| Crystal | Space group | System | Method | Remark | Result |
|---|---|---|---|---|---|
| baddeleyite-type HfO2 | - | O_i defect, net magnetization 0 μB (q = 0), 1 μB (q = -1) | r²SCAN | one charge is never the lowest (negative U); this method missed its lab check | E(−/0) - E_VBM 1.92 eV; E_CBM - E(−/0) 2.67 eV |
| HfO2/SiO2 on Si0.75Ge0.25(001) strained to Si | - | O atom (bonded to 1 Si at 1.61 Å and 1 Sb at 1.96 Å with an angle of 151°; bonded to the added Sb; 0.1 Å into the amorphous SiO2 from the Si0.75Ge0.25/SiO2 interface at the channel's lower face) at a Si dangling bond (backed by two Ge and one O) with Sb in place of the Si (charge 0; at the Si0.75Ge0.25/SiO2 interface at the channel's lower face) in a stack | PBEsol ΔSCF on HSE06 geometries | atoms' shifts narrowly missed their lab check; one small model of the interface; the alloy is an ordered stand-in | O 1s CLS vs. the same atom with the defect absent -0.80 eV; O 1s binding-energy shift excluding final-state screening, vs. the same atom with no defect -0.36 eV; final-state contribution to the O 1s core-level shift relative to the same atom without the defect -0.44 eV |
| gas-phase dissociation SiMe2(NH2) → SiMe2 + NH2 | - | - | PBE0-D3(BJ)//ωB97X-D3(BJ) | not checked against measurements | dissociation energy at 0 K 3.54 eV |
| bare TiN(100) | - | ordered monolayer of the thiol C11H24OS (R-SH → RS* + ½ H2, R = 11-hydroxyundecyl), 3.74 molecules per nm², 1 per cell | rev-vdW-DF2 | this kind of calculation missed its lab check; such tilts were far too large | tilt angle of the tails relative to the surface normal 54 deg |
| amorphous InGaZnO4 of low density (5.24 g/cm³) | - | metal with a share of the trapped electrons at interstitial H (charge -1; with two electrons trapped on metals) | LAK ΔSCF on r2SCAN geometries | not checked against measurements; a learned potential made the glass; without the cell's charged background, about 0.2 eV higher per unit of positive charge; most sites include a lasting rearrangement of the glass; most sites are probably less stable than at charge +1 | ΔE_B(Ga 2p) relative to the Ga average in the defect-free film (mean of 10 sites where the atom is Ga) -0.37 eV; lowest Ga 2p chemical shift from the mean gallium binding energy in the defect-free film (10 sites where the atom is gallium) -0.77 eV; Ga 2p core-level binding energy shift relative to the Ga average in the defect-free film (maximum over 10 sites where the atom is Ga) -0.14 eV |
| bare (001) surface of C54-TiSi2 | - | surface Ti atom (bonded to 8 Si, and to Cl of the adsorbate; 0.1 Å above the adsorbate-free surface's top heavy atom) beside reacted MoO2Cl2 (split into ClMoO2 (on Si and Ti) and Cl (on Ti)), adsorbed at a surface density of 0.64 × 10¹⁴ per cm² | RPBE ΔSCF on r2SCAN+rVV10 geometries | its lab check passed, but had no case like this; the thin slab distorts; the surface is metastable, as it has a lower form; other products may be lower | Ti 2p3/2 binding energy shift relative to the substrate peak 0.87 eV |
| OH adsorbed on AlN(0001) with NH2 on 3/4 of the top Al atoms and NH3 on the remaining 1/4 | - | coverage 1.00 × 10¹⁴ cm⁻², molecular state | r2SCAN+rVV10 | the slab has an unscreened polarization field | closest bonding distance of adsorbate O to surface N 2.25 Å; shortest N-H···O hydrogen bond length, from surface H to acceptor O 1.71 Å; maximum change in O–H bond length upon adsorption -0.009 Å |
| GaP | - | Ga_i defect, charge +1, atom: P with 5 Ga at 2.37 to 2.75 Å, 2.8 Å from the defect | PBEsol ΔSCF on r2SCAN geometries | such values missed their lab check, which had only other elements | binding-energy shift of the P 2p photoemission peak from its position in the defect-free material 0.37 eV |
| bare Ir(111) | - | surface Ir atom (bonded to 9 Ir, and to N of the adsorbate; 0.1 Å above the adsorbate-free surface's top heavy atom; one of 3 alike) beside intact adsorbed NO, coverage 0.98 per nm² | PBEsol ΔSCF on r2SCAN+rVV10 geometries | - | binding energy E_b of the iridium 4f7/2 level with respect to the Fermi energy after calibration to one experimental line 60.54 eV; Ir 4f7/2 binding energy shift relative to the substrate peak -0.27 eV |
| hexagonal CaCdGe | P-62m | geometry optimized at the r²SCAN level | LAK | its Fermi surface is small, so slight doping could change this greatly | product of bulk resistivity and electron mean free path for current along a, with constant mean free path 739 ×10⁻¹⁶ Ω m²; ρ₀λ product along c (constant mean free path approximation) 518 ×10⁻¹⁶ Ω m²; ρλ (constant λ, from direction-averaged σ) 647 ×10⁻¹⁶ Ω m² |
| pristine W(110) | - | N atom (bonded to 2 H and C, and to W of the surface) of intact adsorbed aniline, adsorbed at a surface density of 0.88 × 10¹⁴ per cm² | RPBE ΔSCF on r2SCAN+rVV10 geometries | not checked against measurements | core-level N 1s binding-energy shift (relative to N bonded to 2 H and C in gaseous aniline, after adding the adsorbate-free surface's work function) 0.00 eV |
| bare Ru(0001) surface | - | reaction [C5H5N]* + Ru(chd)(CO)3 → [C5H5N]Ru(chd)(CO)2* + CO (Ru(chd)(CO)3 = tricarbonyl(1,3-cyclohexadiene)ruthenium) at a full inhibitor layer of pyridine (bound by pyridine → pyridine*; 2.5 per nm²), A = 1.57 nm², P = 10 Pa | transition-state theory on optB88-vdW//r2SCAN+rVV10 | not checked against measurements; with estimated vibrations | log10(r_net / s⁻¹) per site at 150 °C, competing reactions neglected -14.1; log10(r_net / s⁻¹) per site at 250 °C, competing reactions neglected -12.2; log10(r_net / s⁻¹) per site at 350 °C, competing reactions neglected -10.8 |
| acetylacetone (enol) adsorbed on α-cristobalite SiO2(101) with 2.4 OSiMe3 and 2.4 OH per nm² | - | coverage 0.61 per nm², intact | ωB97M-V//r2SCAN+rVV10 | not checked against measurements; distant slab atoms move, so it may depend on the cell's size; one of several forms of this termination; at best metastable, as a reacted form is lower in r2SCAN+rVV10 | energy of adsorption, negative when adsorption is favorable -0.81 eV |
| CH3CHO(ads) on CoSi2(110) with Co/Si termination | - | - | RPBE//rev-vdW-DF2 | the same calculation in rev-vdW-DF2 missed its lab check | E_ad (negative = bound) -0.93 eV; reaction energy to form it from the gases CH4, H2O and H2 1.78 eV |
| bixbyite In2O3 | - | Sc_In defect, In site type: 6 × O at mean 2.19 Å, spin polarization 1 μB at q = +1 and 0 μB at q = 0 | HSE | such barriers missed their lab check, and real ones can be far lower | classical e⁻ capture barrier (CCD curve crossing, q_initial = +1) 0.29 eV |
| wurtzite Zn0.67Mg0.33O with Al on 4.17% of the cation sites and compensating vacancies on 2.08% of the cation sites | - | stress-free, one quasi-random Zn29Mg16Al2O48 cell | r2SCAN+rVV10 | this method missed its lab check | optical dielectric constant normal to the c-axis 3.56; high-frequency dielectric constant parallel to the c axis 3.62 |
| the transition state of the gas-phase reaction Mo(N(CH3)2)4 + SiH3OH → Mo(N(CH3)2)3(OSiH3) + HN(CH3)2 | - | singlet path; second reactant: a molecular model of a lone silanol, in its smallest model; surface modeled: silica | ωB97X-D3(BJ) | - | H···N separation in the nascent bond 1.40 Å; Mayer bond order between the bond-forming H and N atoms 0.27 |
| Sc5Rh2In4 | Pbam | r2SCAN structure, axes c < a < b | PBEsol + Boltzmann transport with a constant mean free path | not checked against measurements | orbital contribution to the transverse MR ratio (3-axis avg., B·λ = 100 T·nm) 2.6 %; orbital contribution to the transverse MR ratio (3-axis avg., B·λ = 1000 T·nm) 50 %; longitudinal orbital magnetoresistance Δρ/ρ at Bℓ = 100 T nm, averaged over three axes 1.2 %; longitudinal orbital magnetoresistance Δρ/ρ at Bℓ = 1000 T nm, averaged over three axes 17 % |
| amorphous Si3N4 with 4.3 NH2 and 4.3 NH per 100 Å² of surface | - | reaction N-H* + ZrCl4 → N-ZrCl3* + HCl, lateral cell area: 1.16 nm² | ωB97M-V//r2SCAN+rVV10 | r2SCAN+rVV10 missed its lab check on barriers; an unconfirmed saddle; its edge-sharing tetrahedra may be unusually reactive; one patch of a glass that a learned potential made; the slab has a lower form | E_a from the adsorbed state 1.33 eV; transition-state energy referenced to the reactants at infinite separation -0.95 eV |
| β-Ga2O3 | - | C_i defect, net spin moment: 1 μB for charge +1, 0 μB for charge 0, metastable defect configuration for charge +1 | r²SCAN | one charge is never the lowest (negative U); this method missed its lab check | E(0/+) - E_VBM 2.06 eV; E_CBM - E(0/+) 0.96 eV |
| gas-phase dissociative ionization e⁻ + SnCl2(thf) → SnCl2⁺ + THF + 2 e⁻ | - | thf: tetrahydrofuran | PBE0-D3(BJ)//ωB97X-D3(BJ) | not checked against measurements | thermodynamic energy threshold E_thr at 0 K 10.68 eV |
| amorphous In-Zn oxide (In:Zn = 1:1) | - | Zn atom (neighbours O at 1.95, 1.97, 1.98 and 2.03 Å; H at 1.74 Å; nearest metal Zn at 2.92 Å; 1.74 Å from the defect) at interstitial H (charge 0; as H on metal; nearest metals Zn at 1.7 Å, Zn at 1.8 Å, In at 3.0 Å, In at 3.1 Å and Zn at 3.2 Å) | LAK on r2SCAN geometries | a learned potential made the glass; the structure isn't a minimum in HSE06; this form is never the stable one in HSE06 | s contribution to the local spin moment in the PAW sphere -0.014 electrons; p contribution to the atom's net spin in its projector augmented-wave (PAW) sphere -0.012 electrons; l = 2 spin population in the atom's PAW augmentation sphere 0.094 electrons |
| a free-standing (001) film of 6 cation layers cut from non-polar orthorhombic (Pbcn) ZrO2 | - | indexed on a 5.0 × 5.6 × 5.2 Å cell, with 2 H2O taken up on each face per 28 Å² cell | r2SCAN+rVV10 | not checked against measurements; the Pbcn crystal isn't quite a minimum; it may have no barrier to the lower form; sensitive to the arrangement of H; only metastable; the k-mesh can miss a band edge | E_vac − E_CBM(bulk) averaged over both faces 1.89 eV |
| the gas-phase reaction PhMe → cyclo[C(CH2)CHCHCHCHCH] + H | - | - | a collision-limit estimate on ωB97M(2)//PBE0-D3(BJ) with Lindemann falloff | not checked against measurements | log₁₀ k_ub (s⁻¹), upper bound at T = 300 °C and p(N2) = 100 Pa -18.5 |
| In-Ga-Zn oxide (amorphous, 3:1:2 metal atomic ratio) | - | O atom (of a hydroxyl; neighbours In at 2.11 Å (which has 5 O), In at 2.14 Å (6 O); H at 0.988 Å; 0.99 Å from the defect) at interstitial H (charge +1; as a hydroxyl; nearest metals In at 2.4 Å, In at 2.6 Å, In at 2.8 Å, In at 2.9 Å and In at 3.4 Å) | LAK with a full core hole on r2SCAN geometries | such values missed their lab check; a learned potential made the glass | change in oxygen K-edge X-ray absorption onset energy from that of the same atom without the defect 1.81 eV; O K-edge XAS spectral centroid relative to that of the same atom in the absence of the defect 1.18 eV |
| oxygen vacancy in amorphous In–Ga–Zn–O (In:Ga:Zn = 4:2:3) | - | site average, E_F at the conduction-band edge, referenced to ½O2 | DD-PBE0 | a learned potential made the glass; not checked against measurements; some of its traps are shallow in r2SCAN, and may ionise in a larger cell | E_f (q = 0) 3.50 eV |
| outward diffusion of B at the Rh(111) surface | - | 1.8 B atoms/nm², from its most stable site up to 2.15 Å deep to that on the surface | RPBE on rescaled rev-vdW-DF2 geometries | not checked against measurements | overall activation energy (no ZPE) 1.49 eV |
| the intermediate in the aqueous cleavage of the Si-O bond of Si(CH=CH2)(OH)2-OSiH3 (a cluster model of a low-k film or a silane's monolayer) by acid hydrolysis with H3O⁺ | - | 3 further explicit waters, etchant at 1 mol/L, associative path; at this point: adduct | ωB97M-V/SMD//B3LYP-D4 | - | Si-O WBO (bond to leaving group) 0.41; IAO net charge q(Si) of the central atom 1.77 e; IAO atomic charge on the departing O atom -0.84 e |
| amorphous gallium-zinc oxide (1:2 Ga:Zn) | - | O atom (bonded to 1 Ga and 3 Zn at 1.85 to 2.02 Å), defect-free, melt-quenched sample 1 | r²SCAN | such values missed their lab check; a learned potential made the glass | electric quadrupole coupling constant C_Q of the O-17 nucleus 1.96 MHz; electric field gradient asymmetry parameter 0.70 |
| Si | - | nearest-neighbor V_Si–Bi_Si pair, net magnetization 1 μB (q = 0), 2 μB (q = -1) | DD-r2SCAN | the spin is unsure; may be a broken-symmetry spin state | E(−/0) - E_VBM 0.79 eV; E_CBM - E(−/0) 0.36 eV |
| gaseous SeH(NMe2)⁻ | - | doublet, in loosely held pieces, anion of: (dimethylamido)hydridoselenium | ωB97X-D3(BJ) | - | Hirshfeld charge q(Se) -0.77 e; net Hirshfeld spin population at the Se site 0.02 |
| bare bixbyite Y2O3(111) | - | O atom (in ClMoO2; bonded to Mo, and to Y of the surface) of reacted MoO2Cl2 (split into ClMoO2 (on O and Y) and Cl (on Y)), coverage 0.52 per nm² | HSE06 ΔSCF on r2SCAN+rVV10 geometries | not checked against measurements; other products may be lower; less sure, as electrons probably drifted into a level that the hole pulls down | O 1s BE shift (reference: O attached to Mo in MoO2Cl2 vapor) -3.48 eV |